Crystal, Symmetry, System, Theory, Remark, Result
Ge, -, "V_Ge–S_Ge complex, energetically preferred configuration in each charge state", DD-r²SCAN, the spin is unsure, transition level above valence band (0/-1) 0.27 eV; pressure coefficient of the transition level's height above the valence band (0/-1) -8 meV/GPa; pressure coefficient of the transition level's depth below the conduction band (0/-1) 56 meV/GPa
Si2CN4, Aea2, Ca on Si's site, r²SCAN with HSE06 band edges + a polaron self-interaction correction, -, zero phonon line (electron capture at charge -1) 3.45 eV; relaxation energy (electron capture at charge -1) 0.68 eV; mean phonon energy (electron capture at charge -1) 97 meV; lower bound on the Huang Rhys factor (electron capture at charge -1) 7.0; classical barrier to nonradiative capture (electron capture at charge -1) 2.85 eV; emission width at 300 K (electron capture at charge -1) 0.62 eV
"He/1H-MoSe2 (one He atom, free-standing monolayer, one top-side V_Se)", -, at the penetration transition state, r²SCAN+rVV10, -, height above the sheet's mid-plane -0.90 Å; lateral distance from the defect's centre 1.78 Å; Bader charge of He -0.11 e; shortest distance from the guest He to the sheet's Mo 1.85 Å; widening of the opening (mean in-plane move of the nearest atoms away from the guest) 0.10 Å; largest displacement of an atom of the sheet 0.33 Å
RhSi thermal ALD with sequential RhCp(CO)2 and SiH2Cl2 pulses on Si-terminated RhSi(011) (MnP-type cell with b < a < c), -, "doses: 10 Pa for 2 s then 100 Pa for 10 s, with 5 s purges", a mean-field microkinetic model on r²SCAN+rVV10//rev-vdW-DF2 (worse than guessing on published processes), "this model missed its lab check; the model has no sink for the precursor's carbon, so any that stays limits growth; some by-products' volatility is assumed", lowest temperature of the ALD window (scanned from 50 to 400 °C) 300 °C
"H/Ge(001)-(2×1), H-covered everywhere but the reaction site", -, "reaction CH3* + H* → CH4(g) (recombinative desorption) at facing atoms of two dimer rows (Ge-CH3 and Sn-H), surface cell area 2.56 nm²", r²SCAN+rVV10, this method missed its lab check on barriers, activation barrier 2.01 eV; reverse barrier (from the adsorbed products) 1.16 eV
Mo(NH3)Cl5* dissociation to Mo(NH2)Cl5* and H* on the Mo/N termination of β-Mo2N(001), -, -, RPBE//rev-vdW-DF2, "the path may rise further; only an estimate, as no saddle converged", activation barrier from the adsorbed reactant 0.84 eV
hafnon (HfSiO4), -, "Ti_Hf–La_Hf complex, charge +1, spin 1, about C1 symmetry, nucleus: O with 1 Si at 1.65 Å and 1 Hf at 2.08 Å, 7.05 Å from the atom with the most spin", r²SCAN on HSE06 geometries, in a test radical the isotropic part was over 25% off the all-electron value, isotropic ¹⁷O hyperfine coupling a -39.1 MHz; axial ¹⁷O hyperfine coupling b (A∥ = a + 2b) -39.5 MHz
"Mn2 cluster on defective freestanding 1L-MoS2, with 1 of every 16 top-face S atoms missing", -, "most favorable adsorption geometry found, cluster unreacted with the surface", HSE06+D3(BJ)//r²SCAN+rVV10, the same calculation in r2SCAN+rVV10 missed its lab check; each separated part has a vacancy of its own; the flat form isn't level, binding energy per atom against isolated adatoms (positive if bound) -0.95 eV; energy to detach one atom as an isolated adatom -1.91 eV
Ru adatom on single-layer 1T-HfSe2, -, -, rev-vdW-DF2, the same calculation in r2SCAN+rVV10 missed its lab check on barriers; assumes that the spin changes freely along the path, hopping diffusion barrier in the easiest direction 0.569 eV
monoclinic As2Se3, P21/c, "point defect Co_As, occupying 4e with 3 Se neighbours at an average 2.42 Å", DD-RSH-CAM, less sure for a partly filled d or f shell; this method missed its lab check, transition level above valence band (+2/0) 0.40 eV; transition level below conduction band (+2/0) 1.76 eV; transition level above valence band (0/-1) 0.43 eV; transition level below conduction band (0/-1) 1.72 eV
NH3/Ru(10-15) precovered with tmm at a density of 2.2 nm⁻², -, "1.35 nm² cell, tmm: trimethylenemethane", rev-vdW-DF2, this method missed its lab check on clean surfaces; the layer rearranges into a lower form than its reference; the layer has a lower arrangement that the search missed; the search may have missed a lower arrangement of the layer, adsorption energy (negative if bound) -1.06 eV; change in adsorption energy from the clean surface (positive if weaker) 0.29 eV
one F atom on free-standing graphene with a divacancy whose 4 rim atoms each carry one H, -, where the atom lands, RPBE-D3(0) on r²SCAN+rVV10 geometries, -, net spin moment 1 μB
amorphous InGaZnO4 cooled from the melt at 3 K/ps, -, "Zn atom (bonded to 5 O at 1.95 to 2.17 Å), defect-free, melt-quenched sample 6", r²SCAN, "such values missed their lab check; a learned potential made the glass; the sign means little, as η is near 1", quadrupole coupling C_Q of ⁶⁷Zn 17.6 MHz; field-gradient asymmetry η 1
"gallium zinc oxide (amorphous, 1 Ga per 1 Zn)", -, "O atom (bonded to 1 Ga and 2 Zn; 2.98 Å from the defect) at interstitial H (charge -1; as a hydroxyl; nearest metals Zn at 2.2 Å, Zn at 2.3 Å, Zn at 2.4 Å, Zn at 2.5 Å and Zn at 2.8 Å)", r²SCAN, such values missed their lab check; a learned potential made the glass; metals trap two of the electrons; includes a lasting rearrangement of the glass, quadrupole coupling C_Q of ¹⁷O 5.41 MHz; field-gradient asymmetry η 0.46
"indium zinc oxide (amorphous, 1 In per 2 Zn)", -, "Zn atom (with a share of the trapped electrons; neighbours O at 1.94, 1.97 and 2.12 Å; nearest metal In at 2.64 Å; 4.17 Å from the defect) at interstitial H (charge -1; as a hydroxyl; nearest metals Zn at 2.2 Å, Zn at 2.4 Å, Zn at 2.5 Å, In at 2.7 Å and In at 2.7 Å)", HSE06 ΔSCF on r²SCAN geometries, "not checked against measurements; a learned potential made the glass; metals trap two of the electrons, and in HSE06 such forms are almost never as stable as charge +1; includes a lasting rearrangement of the glass; without the cell's charged background, about 0.2 eV higher per unit of positive charge", core-level Zn 2p binding-energy shift (relative to its element's mean in the defect-free film) 0.25 eV
amorphous In-Ga oxide (In:Ga = 1:2), -, H on metal at interstitial H (charge -1), HSE06 on r²SCAN geometries, "such values missed their lab check, which had only other elements; a learned potential made the glass; some sites include a lasting rearrangement of the glass; most sites probably have a lower form", size of the quadrupole coupling C_Q of ²H (mean over 32 sites) 0.068 MHz; size of the quadrupole coupling C_Q of ²H (lowest of 32 sites) 0.036 MHz; size of the quadrupole coupling C_Q of ²H (highest of 32 sites) 0.096 MHz; scatter (1σ) of the size of the quadrupole coupling C_Q of ²H (over 32 sites) 0.018 MHz; size of the quadrupole coupling C_Q of ²H (mean over the 7 sites where it's bonded to 1 Ga) 0.083 MHz; size of the quadrupole coupling C_Q of ²H (mean over the 5 sites where it's bonded to 2 Ga) 0.082 MHz
bixbyite In2O3, Ia-3, "V_In–W_In complex, charge +1, spin 1/2, on the In site with 6 O at a mean 2.18 Å and the In site with 6 O at a mean 2.19 Å, about C1 symmetry, nucleus: In with 6 O at 2.07 to 2.30 Å, 2.3 Å from the atom with the most spin", r²SCAN on HSE06 geometries, this charge is never the stable one; the isotropic part lacks core polarization, isotropic ¹¹⁵In hyperfine coupling a -167 MHz; axial ¹¹⁵In hyperfine coupling b (A∥ = a + 2b) -2.39 MHz
theta-Al2O3, C2/m, "V_O–Hf_Al complex, energetically preferred configuration in each charge state", DD-r²SCAN, not checked against measurements, transition level above valence band (0/-1) 7.02 eV; pressure coefficient of the transition level's height above the valence band (0/-1) 10 meV/GPa; pressure coefficient of the transition level's depth below the conduction band (0/-1) 35 meV/GPa
Si vacancy near the Al2O3/Si(001) interface, -, "1.8 Å into the Si from interface 2, the lower (001) face of Si against Al2O3, at a site bonded to 4 Si, Fermi level at the VBM of Si, against Si", HSE, one site in one model; a nearby site is lower; a lower state of another sort isn't counted; includes a wider rearrangement of the stack; the carrier is trapped on other atoms nearby; not checked against measurements, formation energy (charge -1) 2.86 eV; formation energy (charge -2) 3.99 eV
Ga2O3, C2/m, "β-Ga₂O₃-type cell with a longest and b shortest, β = 104°, strain applied only perpendicular to the (010) planes, transverse dimensions held constant", r²SCAN, -, distance between the Ga-O neighbours that the load stretches most (at 0% tensile strain) 2.078 Å; distance between the Ga-O neighbours that the load stretches most (at 1.2% tensile strain) 2.096 Å; distance between the Ga-O neighbours that the load stretches most (at 3% tensile strain) 2.125 Å; distance between the Ga-O neighbours that the load stretches most (at 6% tensile strain) 2.178 Å
Si(SiH3)(OH)2-H cluster (silicon model) with its Si-H bond oxidized by H2O2 and HF in aqueous solution, -, "stepwise oxidation mechanism, with 3 additional explicit waters, etchant as a preformed complex at 1 M", PBE0-D3(BJ)/SMD//B3LYP-D4, this method missed its lab check, "Gibbs energy barrier at 25 °C (largest rise from the reactants or any minimum reached first) 88.1 kJ/mol; log10 of the Eyring rate per bond in s⁻¹ (25 °C, 1 mol/L of preassociated etchant) -2.6"
wurtzite GaN, P63mc, "F on N's site next to In on Ga's site, in its lowest form at each charge", HSE, not checked against measurements, "lowest principal value of the elastic dipole (positive if it expands the crystal) (charge +2, Fermi level at the valence band top) 12.8 eV; middle principal value of the elastic dipole (positive if it expands the crystal) (charge +2, Fermi level at the valence band top) 17.2 eV; highest principal value of the elastic dipole (positive if it expands the crystal) (charge +2, Fermi level at the valence band top) 19.3 eV"
bare Cu(100), -, "surface Cu atom (bonded to 8 Cu, and to C of the adsorbate; 0.1 Å above the adsorbate-free surface's top heavy atom; one of 2 alike) beside reacted InMe3 (split into CH3In (on Cu) and 2 × CH3 (on Cu)), coverage 0.99 per nm²", r²SCAN+rVV10, other products may be lower, shortest bond length Cu-Cu 2.43 Å; longest bond length Cu-Cu 2.57 Å; bond length Cu-C (to the adsorbate) 2.18 Å
"near-interface Hf-O bond (regular, non-defective) in the HfO2/Ge(001) stack", -, "1.8 Å into the amorphous HfO2 from interface 1, the upper (001) face of Ge against HfO2, total charge 0, reaction: among the atoms of Hf-O + H2O, a step that breaks Ge-Ge, O-Hf, O-Hf, Hf-O and O-H and forms Ge-O, Hf-O, Hf-O and O-H", r²SCAN+rVV10 + transition-state theory with a kT/h prefactor, one path at one site in one model; a more direct path may be much lower; an end point may not be fully relaxed; r2SCAN's zero-point terms may not suit the hybrids; not checked against measurements, log10 of the zero-point-corrected reverse rate per second (at 125 °C) -16.8; log10 of the zero-point-corrected reverse rate per second (at 400 °C) -4.4